Within r2SCAN, Au in the Mo Σ17 (530)[001] symmetric tilt GB (bcc) (Mo substitutional site, 1.9 Å off the boundary plane, 1 solute/0.87 nm²) (remark: this method missed its lab check) is found to have a segregation energy from a substitutional site in bulk Mo (negative if bound) of -1.04 eV.
calcium at the coincidence-lattice interface between the (001) faces of Mo and TiN (A = 0.79 nm² per solute, coincidence lattice of 8:9 surface meshes, azimuthal rotation 45°, TiN strained by -0.7% and -0.7%) was studied in PBEsol (remark: not checked against measurements; an idealized interface, with no sites tried inside the TiN), where its segregation energy from a substitutional site in bulk Mo (negative if bound) (most stable site) equals -2.31 eV.